Calculated properties

## BeCd3Te4 (I-42m), (100) surface, 15.7 Å film
PBEsol results
surface energy: 0.72 J/m²